First-principles data

Pb7S2Br10 (Pm, no. 6), NM calculation by DFT (PBE) -> density ρ 5.82 g/cm^3, crystal binding energy relative to isolated atoms 2.95 eV atom⁻¹ [experiment: Pb7S2Br10 (hexagonal, P63/m): density = 6.77 g/cm³ (directly measured)]